{"compound": "ReN2", "space_group": "P21/c", "method": "PBEsol, quasi-harmonic to first order", "PBEsol coefficient of linear thermal expansion (CLTE) at room temperature, averaged over the three axes [10⁻⁶/K]": 3.2, "average αL (PBEsol, 300–1000 K) [10⁻⁶/K]": 4.6, "average Grüneisen parameter at room temperature (PBEsol)": 1.35, "(∂P/∂T)_V at room temperature from PBEsol [MPa/K]": 3.87}